Simulation summary

With TASK, we obtain for La on Si's site with added H near the interface of nitrided SiO2 on the polar faces of 4H-SiC (d = 2.9 Å into 4H-SiC, interface 1, 4H-SiC (0001) (Si face)/nitrided SiO2) (remark: one site in one model; one charge is only metastable; not checked against measurements) a (-1/-2) charge transition level above the VBM of 4H-SiC of 3.00 eV.